With a collision-limit estimate on CCSD(T)//PBE0-D3(BJ), we obtain for the gas-phase reaction Sc(NHMe)3 → Sc(NHMe)2 + NHMe (remark: not checked against measurements) an upper-bound log10 k(p→∞) at 200 °C, with k in s⁻¹ of -24.9, an upper-bound log10 k(p→∞) at 300 °C, with k in s⁻¹ of -17.3 and an upper-bound log10 k(p→∞) at 400 °C, with k in s⁻¹ of -11.9. With ωB97M-V/C-PCM//B3LYP-D4, we obtain for the aqueous cleavage of the Si-O bond of Si(OH)3-OAl(OH)2(H2O) (a cluster model of a silicate of Al) by water (helped by H3PO4) (3 further explicit waters, etchant at 1 mol/L, associative path) (remark: this method missed its lab check; in ωB97M-V/SMD it lies below a neighboring minimum, so is no barrier from that side; includes the metal's uptake of water; the metal may hold too few waters; forms with a further bridge, which can be much lower, were left out) a TS2 free energy referenced to the free reactants (H-transfer step, T = 25 °C) of 55.0 kJ mol⁻¹. Calculations on La on Ga's site in ZnInGaO4 (space group R3m) (ordered model, neutral) with r2SCAN yield a La-O bond length (3 nearest O atoms) of 2.25 angstrom, a La–O stretching force constant for the 3 nearest O neighbors of 9.0 eV/Å², a d(La–O) for the 4th nearest O atom of 2.29 angstrom, a spring constant along the line from lanthanum to the 4th closest oxygen atom of 6.4 eV/Å², a d(La–O) for the 5th nearest O atom of 2.31 angstrom and a spring constant along the line from lanthanum to the 5th closest oxygen atom of 6.0 eV/Å². With r²SCAN ΔSCF on r²SCAN+rVV10 geometries, we obtain for a surface Si atom (bonded to 4 Ni and Si, and to Ti of the adsorbate; 0.2 Å above the adsorbate-free surface's top heavy atom) beside intact adsorbed TiCl4 on pristine (010) facet of Pnma NiSi (smallest lattice constant b) (adsorbed at a surface density of 0.89 × 10¹⁴ per cm²) (remark: its lab check passed, but had no case like this; the thin slab distorts; the surface is metastable, as it has a lower form; may be in another magnetic state; at best metastable, as a reacted form is lower) a Si 2p3/2 core-level binding energy relative to E$_{F}$ (calibrated against one experimental peak) of 98.53 eV, a Si 2p3/2 binding energy shift relative to the substrate peak of -1.03 eV, a Si 2p3/2 CLS in the initial-state approximation, relative to the substrate peak of -0.73 eV and a final-state term of ΔE$_{B}$(Si 2p3/2) relative to the substrate peak of -0.30 eV. Calculations on F incorporated interstitially just under the mixed Al–Ir termination of IrAl(110) (F areal density 2.0 nm⁻², energetically preferred site in the top 2.15 Å of the solid) with rev-vdW-DF2 (remark: this method missed its lab check on pure metals; a whole plane shifted sideways, so it may depend on the slab's size; reference state: has an imaginary mode, so a lower structure may lie near) yield an energy referenced to fluorine adsorbed on the surface of 4.57 eV. With rev-vdW-DF2//r²SCAN+rVV10, we obtain for the reaction [C5H5N]* + Mo(CO)6 → [C5H5N]Mo(CO)5* + CO at a full inhibitor layer of pyridine (bound by pyridine → pyridine*; 0.9 per nm²) on amorphous Al$_{2}$O$_{3}$ film surface with an areal OH density of 7.2/nm² (1.11 nm² surface unit cell) (remark: not checked against measurements; a product has no bond to the surface, and might desorb; one patch of a glass that a learned potential made; other bonds change too; the slab has a lower form) a reaction energy with the products still adsorbed, referenced to the separated reactants of 0.64 eV and a reaction energy to the fully separated products, referenced to the separated reactants of 0.90 eV. With ωB97M-V//ωB97X-D3(BJ), we obtain for the electron-induced loss of a singly charged chlorine cation from gas-phase ZnFCl leaving neutral ZnF and 2 free electrons (remark: not checked against measurements) a thermochemical threshold at 0 K of 17.38 eV. With r²SCAN+rVV10//rev-vdW-DF2, we obtain for the elementary step CHCCHCCCH* + O* → CHCCCHCC* + OH* on Ru(10$\bar{1}$1) (remark: the same calculation in rev-vdW-DF2 missed its lab check) an activation barrier from reactants adsorbed at infinite separation of 1.67 eV. Calculations on a single Rh adatom at a B step (with a triangular microfacet), with Sn in every second site of its edge, of Rh(111) with r²SCAN+rVV10 (remark: this method missed its lab check on metal adatoms; the adatom is metastable, as it's lower once it enters or rearranges the surface; the slab's magnetism may be an artefact; the added element's arrangement is assumed) yield a step-foot adsorption energy, E$_{ads}$ = E(slab+atom) − E(slab) − E(atom) of -5.028 eV. Calculations on a C atom (in C5H5; bonded to H and 2 C, and to 2 Mo of the surface; one of 4 alike) of the adsorbed product of the step RuCp2 → Ru(C5H5)* + C5H5* on Mo(110) (clean surface) (adsorbed at a surface density of 0.89 × 10¹⁴ per cm²) with r²SCAN ΔSCF on r²SCAN+rVV10 geometries (remark: not checked against measurements; the product may have lower forms) yield a ΔBE(C 1s) vs. C bonded to H, 2 C and Ru in RuCp2(g) after adding Φ of the adsorbate-free surface of -1.21 eV, an initial-state part of the C 1s shift (relative to C bonded to H, 2 C and Ru in gaseous RuCp2, after adding the adsorbate-free surface's work function) of 1.38 eV and a final-state (screening) part of the C 1s shift (relative to C bonded to H, 2 C and Ru in gaseous RuCp2, after adding the adsorbate-free surface's work function) of -2.59 eV. With r2SCAN, we obtain for N on O's site in amorphous In-Ga-Zn oxide (In:Ga:Zn = 5:1:6) (charge 0, with N bonded to Zn at 2.00 Å, In at 2.19 Å, Zn at 2.27 Å, Zn at 2.37 Å, In at 2.54 Å) (remark: a learned potential made the glass) a net atomic charge of that N from Bader analysis of -1.20 e. With r²SCAN+rVV10, we obtain for an unsupported (001) nanosheet comprising 7 cationic layers of t-ZrO$_{2}$ (P42/nmc) (clean slab, indexed to a 3.6 × 3.6 × 5.2 Å bulk cell) (remark: this method missed its lab check) an interlayer relaxation between cation layers 1 and 2 relative to the bulk (numbered from the surface, averaged over both faces) of 1.7 %, an interlayer relaxation between cation layers 2 and 3 relative to the bulk (numbered from the surface, averaged over both faces) of 0.8 % and an interlayer relaxation between cation layers 3 and 4 relative to the bulk (numbered from the surface, averaged over both faces) of 0.5 %.